adsorbate-free Mo(110), Mo atom (in Cl3MoO; bonded to O and 3 Cl, and to 3 Mo of the surface) of the adsorbed product of the step MoOCl4 → MoOCl3* + Cl*, surface coverage 0.89 nm⁻²; r2SCAN ΔSCF on r2SCAN+rVV10 geometries (remark: its lab check passed, but had no case like this; the product may have lower forms; less sure for a transition metal in a compound); core-level Mo 3d5/2 binding energy (from the Fermi level, calibrated to one measured line): 228.62 eV; core-level Mo 3d5/2 binding-energy shift (relative to the substrate's own line): 0.72 eV; initial-state part of the Mo 3d5/2 shift (relative to the substrate's own line): 0.76 eV; final-state (screening) part of the Mo 3d5/2 shift (relative to the substrate's own line): -0.04 eV